Simulation summary

compound  case  method  remark  reaction energy for infinitely separated reactants and products [eV]
SiO2 on a Si(001) substrate  Si dangling bond (backed by three Si, a centre of the Pb family) near the interface, 0.9 Å into the Si from interface 1, total charge 0, reaction: Si• + H2 → Si-H + H  LC-ωPBE  one path at one site in one model; the same calculation in HSE06 missed its lab check  0.94